## Sn2NbS6, 2D slab
DFT-PBEsol results
workfunction: 5.66 eV

## WMoS2Se2 [Pmc21], sheet, 1 layer
HSE12 results
valence band maximum below the vacuum level: 6.01 eV

## Ag5Cu [Amm2], (010) surface, 4.2 Å film
PET-OMAD-S (machine-learned potential) results
specific surface energy: 1.26 J m⁻²

## InCs2Br2Cl3 [Fmm2]
PBE0 results
remark: doubtful: it relaxed to a cell whose proportions differ from the given one's by over 8%
mean atomic volume: 42.5 A^3/atom

## Ag5Pt(10-10) surface [P-62m], d_slab = 12.8 Å
DFT-r2SCAN results
workfunction: 4.26 eV

## AlLuB2O6 [R-3], Cd-on-Al substitution (Cd_Al), substituted fraction x = 1/4
DFT-PBEsol results
M_tot per cell: 1 μ_B
largest on-site spin moment: 0.097 μ_B

## Li2MgSnSe2S2 [Pc]
SevenNet-0 (machine-learned potential) results
formation enthalpy: -1.00 eV/atom

## Co2B2O5 [P-1], Al-on-Co substitution (Al_Co) (site 2 of 2), substituted fraction x = 1/8
HSE12 results
calculated max. energy gap near EF: 2.441 eV
calculated energy separation between the highest filled and lowest empty states: 2.441 eV
M_tot per cell: 20 μ_B
largest on-site spin moment: 2.711 μ_B

## Sn2Te2Se, Br-on-Se substitution (Br_Se) in a sheet, substituted fraction x = 1/7
DFT-r2SCAN results
workfunction: 4.93 eV

## Cu5AgNi [I4mm], neutral Cu on the Ag site (Cu_Ag), 35 atoms per supercell, pure elements as reference
DFT-PBEsol results
defect formation enthalpy ΔHf: -0.23 eV

## Zn2Mg3CdO6 [Cm]
DFT-r2SCAN results
remark: doubtful
hole effective mass (harmonic mean over directions): 1.204 m0

## W8Ta [I4/mmm], neutral Ta on the W site (Ta_W) (next to 8 W), 27-atom simulation cell
DFT-HSE06 results
remark: doubtful
density of states within about 0.4 eV of the Fermi energy: 0.319 states/eV per atom

## Sn5InAu3Ni3 [P3m1], neutral Ni vacancy (V_Ni) (site 1 of 3), 36 atoms per supercell, pure elements as reference
DFT-PBEsol results
defect formation enthalpy ΔHf: 0.74 eV

## BaSrAl4O8 [Imm2], neutral O vacancy (site 1 of 3), 28-atom cell
RS-DDH results
calculated max. energy gap near EF: 5.623 eV
calculated energy separation between the highest filled and lowest empty states: 5.623 eV

## AlAgAu2 [P4/mmm]
PET-OMat-S (machine-learned potential) results
elastic constant C44: 42.23 GPa
polycrystalline Poisson's ratio ν (Hill average): 0.406

## MgCO3 [P321], neutral Mg vacancy (V_Mg) (site 1 of 2), 45-atom simulation cell
optB88-vdW results
M_tot per cell: 2 μ_B
largest on-site spin moment: 0.172 μ_B

## NiRhY3 [P21/m]
DFT-PBEsol results
mean atomic volume: 22.2 A^3/atom

## LaK2RbBr6 [R3], neutral La vacancy (V_La), 40 atoms per supercell, pure elements as reference
PET-OMat-S (machine-learned potential) results
defect formation enthalpy ΔHf: 10.86 eV

## Cu2Sr3BaSi4O14 [Cm]
DFT-PBEsol results
mean atomic volume: 14.1 A^3/atom

## Ni2YGe(10-10) surface [P63/mmc], d_slab = 3.5 Å
DFT-HSE06 results
remark: doubtful: it includes the strain energy of another functional's geometry
specific surface energy: 1.92 J m⁻²

## FeAlV6N2 [Amm2]
HISS results
mean atomic volume: 11.0 A^3/atom

## InAl2Ga2BP6 [Cm]
MACE-MPA-0 (machine-learned potential) results
formation enthalpy: -0.29 eV/atom

## ScHfPtPd [F-43m], neutral Pd vacancy, 32-atom cell
DFT-r2SCAN results
avg. 1NN radial relaxation around the defect (+ outward, − inward): -0.045 Å
largest atomic shift in the host crystal: 0.065 Å

## Ca3Ga2Ge4 [C2/m]
DFT-PBEsol results
density of states within about 0.4 eV of the Fermi energy: 0.236 states/eV per atom